Calculated properties

Crystal; Symmetry; Case; Functional; Remark; Result; experiment
AgP2BiSe6; R-3; sheet, 2 layers; DFT (LDA); -; electron affinity 4.4 eV; -
ordered PtSSe0.5Te0.5; #6; Bi(Te), 1 in 8; PBE+D3(BJ); -; substitution energy 0.0 eV; -
ordered W0.5Mo0.5Se0.5Te1.5; #164; Bi(Te) (site 2 of 3), 1 in 18; rev-vdW-DF2; -; substitution energy 1.4 eV; -
ordered W0.5Mo0.5SiC2; #156; Ga(Si) (site 1 of 2), 1 in 8; PET-OMAD-S (machine-learned potential); -; substitution energy 1.6 eV; -
ordered Mg0.2Zn0.8S; #160; (11-20) surface plane, 7.8 Å film; r2SCAN+rVV10; doubtful: it includes the strain energy of another functional's geometry; surface energy 0.7 J/m²; -
Na6HgSb; #187; neutral Sb(Na) (site 2 of 2), 24-atom cell; DFT-PBEsol; -; "mean outward shift of the defect site's first shell of neighbours -0.099 Å; largest shift of a host atom 0.979 Å"; -
ordered Sn0.75Ge0.25S; -; nanosheet; DFT-PBE; -; energy of mixing from GeS and SnS as such sheets 2.689 meV/atom; -
HfSTe; #156; nanosheet, 1 layer; PBE+D3(BJ); -; work function 4.7 eV; -
KYF4 (potassium yttrium tetrafluoride); #166; (11-20) surface plane, 7.9 Å film; rev-vdW-DF2; -; ionization energy 7.8 eV; -
Cd2Zn5STe6; #160; -; PET-OMat-S (machine-learned potential); -; elastic constant C44 15.87 GPa; -
NaBeAs; #194; (11-20) surface plane, 3.8 Å film; DFT-PBEsol; -; "mean distance to the nearest neighbour 2.312 Å; distance between the film's outermost nuclei 2.416 Å; shortest distance between two atoms 2.075 Å"; -
GeSi2N4; #160; C(N) (site 4 of 4), 1 in 16; PBE+D3; doubtful: it includes the strain energy of another functional's geometry; substitution energy 3.7 eV; -
BaGeF6 (barium hexafluorogermanate); #166; B(Ge), under +1.6% of biaxial strain in the (0001) plane, 1 in 4; DFT-PBE; -; "net spin moment of the cell 1 μB; largest spin moment on one atom 0.283 μB"; -
Fe3NiSb3As5; #6; -; DFT-PBE; -; "density 7.645 g/cm³; mean distance to the nearest neighbour 2.412 Å; lattice constant a 5.441 Å; lattice constant b 3.114 Å; lattice constant c 12.39 Å; β of the conventional cell 90.77 °"; -
chalcopyrite ZnSiAs2; I-42d; (110) surface, 5.9 Å film; DFT-PBE; doubtful: the gap is so narrow that the bands may be crossed or inverted; calculated smallest direct gap 0.158 eV; bulk ZnSiAs2 (chalcopyrite, I-42d): smallest direct gap 2.12 eV (300 K, A transition, pseudodirect material)
Ga2AlAsSb2; #44; -; LAK; doubtful; electron effective mass 0.08 electron masses; -